When the reaction O-H* + Ru(tmm)(CO)3 → O-Ru(CO)3(tmm·H)* (Ru(tmm)(CO)3 = tricarbonyl(trimethylenemethane)ruthenium) at a full inhibitor layer of (dimethylamino)trimethylsilane (bound by SiMe3(NMe2) + H* → SiC3H9* + C2H7N; 0.7 per nm²) on methylated amorphous SiO2 (a model of SiOCH), with 2.8 Si-CH3 and 1.4 OH per nm² (1.45 nm² cell, gas at 10 Pa) is calculated with transition-state theory on rev-vdW-DF2//r²SCAN+rVV10 (remark: not checked against measurements; one patch of a glass that a learned potential made; the slab may have a lower form; with estimated vibrations), the log10 of the rate constant from the adsorbed state in s⁻¹ at 250 °C is -4.5.